Simulation summary

Calculations on Sn2ZrPb3O9 (Amm2, #38) with DFT (PBEsol) yield a volume per atom of 14.0 Å3/atom.
Calculations on TiHfSr2O6 (P4/mmm, #123) (-1.2% [001] uniaxial strain) with DFT (PBEsol) yield a mean transverse strain ε_trans of 0.239 %.